Simulation summary

| Formula | Functional | d<sub>min</sub>(adatom–N) at the lowest-energy adsorption site [Å] | Height above the topmost atom of the clean surface at the most stable adsorption site [Å] | Bader charge q in the most favorable site [e] | Adatom local spin magnetic moment, magnitude, by Hirshfeld analysis at the energetically most favourable site [μ_B] |
|---|---|---|---|---|---|
| lone Rh ad-atom directly on GaN(10-10), with no layer in between | r2SCAN+rVV10 | 2.23 | 1.49 | 0.10 | 1.02 |